First-principles data

At the r²SCAN+rVV10 level, a film of potassium magnesium fluoride (100) on hexagonal zinc sulfide (10-10) [4H polytype] shows a separation work of 0.525 J/m2, a d_min (film–substrate) of 2.00 Å and an interface dipole Δ of -0.941 eV.
At the r²SCAN level, MgVO2 [R-3m, No. 166] shows a total magnetic moment per atom of 0.00 μB per atom.
According to r²SCAN+rVV10 with HSE06 band edges, a barium fluoride (110)/SrN2O6 (110) heterostructure has a valence band offset of BaF2 with respect to SrN2O6 of -0.514 eV and a conduction band offset of BaF2 with respect to SrN2O6 of 2.54 eV.
According to r²SCAN+rVV10, Pa-3 PdAs2(110) on Fm-3m CoSi2(110) has a separation work of 2.06 J/m2, a d_min (film–substrate) of 2.24 Å and a junction contact potential of -0.267 eV.